Computed values

| Crystal | System | Theory | Result |
|---|---|---|---|
| wet-etch intermediate for aqueous cleavage of the Si-O bond in Si(CH3)(OH)2-OSiH3, a cluster model of carbon-doped oxide low-k, by OH⁻ | 6 further explicit waters, etchant at 1 mol/L, associative path; at this point: adduct | B3LYP-D4/C-PCM | Si-O distance (bond to the leaving group) 1.853 Å |
| the third transition state in the aqueous cleavage of the Si-O bond of Si(NH2)(OH)2-OSiH3 (a cluster model of silicon oxynitride) by HO2⁻ (keeping its O-O bond) | 3 further explicit waters, etchant at 1 mol/L, associative path; at this point: Si-O forms | B3LYP-D4/C-PCM | Si-O distance (bond to the leaving group) 1.690 Å; magnitude of the imaginary frequency 117 cm-1; Si-O distance (forming bond) 2.627 Å; angle between the forming bond and the bond to the leaving group 175 degrees |
| TS2 for aqueous Si–O hydrolysis of Si(OH)2F-OSiH3 (SiO2 cluster model) by H2O | no further explicit waters, etchant at 1 mol/L, associative path; at this point: Si-O breaks and H transfer | B3LYP-D4/C-PCM | Si-O distance (bond to the leaving group) 1.890 Å; magnitude of the imaginary frequency 1344 cm-1 |
| TS3 for Si–O bond cleavage in SiF3-OSi(OH)3 (SiO2 cluster model) by aqueous HF2⁻ | 4 further explicit waters, etchant at 1 mol/L, associative path; at this point: H transfer | B3LYP-D4/C-PCM | Si-O distance (bond to the leaving group) 1.859 Å; magnitude of the imaginary frequency 627 cm-1 |
| third intermediate in the aqueous cleavage of the Si-O bond of SiF3-OSn(OH)3 (a cluster model of a silicate of Sn) by HF2⁻ | 3 further explicit waters, etchant at 1 mol/L, associative path; at this point: adduct | B3LYP-D4/C-PCM | Si-O distance (bond to the leaving group) 1.828 Å |
| first intermediate in the aqueous cleavage of the Si-O bond of SiF3-OZr(OH)3 (a cluster model of a silicate of Zr) by HF | 3 further explicit waters, etchant at 1 mol/L, associative path; at this point: adduct | B3LYP-D4/C-PCM | Si-O distance (bond to the leaving group) 1.627 Å |
| third transition state in the aqueous cleavage of the Si-O bond of Si(OH)3-OB(OH)3⁻ (a cluster model of borosilicate glass) by HF with HCl | 3 further explicit waters, etchant at 1 mol/L, its parts already together, associative path; at this point: H transfer | B3LYP-D4/C-PCM | Si-O distance (bond to the leaving group) 1.682 Å; magnitude of the imaginary frequency 638 cm-1 |
| the second transition state in the aqueous cleavage of the Si-O bond of Si(CH3)(OH)2-OSi(OH)3 (a cluster model of a low-k organosilicate) by water (helped by NH3) | 3 further explicit waters, etchant at 1 mol/L, associative path; at this point: Si-O breaks | B3LYP-D4/C-PCM | Si-O distance (bond to the leaving group) 2.309 Å; magnitude of the imaginary frequency 158 cm-1 |
| first activated complex in the rupture of the Si-O bond of the SiO2 model cluster Si(OH)2F-OSiH3 by H2O in aqueous medium | 2 further explicit waters, in pure water, associative path; at this point: Si-O forms | B3LYP-D4/C-PCM | Si-O distance (bond to the leaving group) 1.621 Å; magnitude of the imaginary frequency 162 cm-1; Si-O distance (forming bond) 2.279 Å; angle between the forming bond and the bond to the leaving group 81 degrees |
| second transition state in the aqueous cleavage of the Si-O bond of Si(C6H5)(OH)2-OSiH3 (a cluster model of a low-k film or a silane's monolayer) by H3PO4 | 3 further explicit waters, etchant at 1 mol/L, associative path; at this point: H transfer | B3LYP-D4/C-PCM | Si-O distance (bond to the leaving group) 1.833 Å; magnitude of the imaginary frequency 360 cm-1 |
| the second intermediate in the aqueous cleavage of the Si-O bond of Si(OSiH3)F2-OSiH3 (a cluster model of SiO2) by water | 2 further explicit waters, in pure water, associative path; at this point: adduct | B3LYP-D4/C-PCM | Si-O distance (bond to the leaving group) 1.657 Å |
| TS2 (aqueous Si–O cleavage by OH⁻, Si(OSiH3)(OH)2-OSiH3 cluster model of SiO2) | 2 further explicit waters, etchant at 1 mol/L, associative path; at this point: Si-O breaks | B3LYP-D4/C-PCM | Si-O distance (bond to the leaving group) 2.290 Å; magnitude of the imaginary frequency 188 cm-1 |
| the second intermediate in the aqueous cleavage of the Si-O bond of SiF3-OSi(OH)F2 (a cluster model of SiO2) by water (helped by H3PO4) | 3 further explicit waters, etchant at 1 mol/L, associative path; at this point: adduct | B3LYP-D4/C-PCM | Si-O distance (bond to the leaving group) 1.667 Å |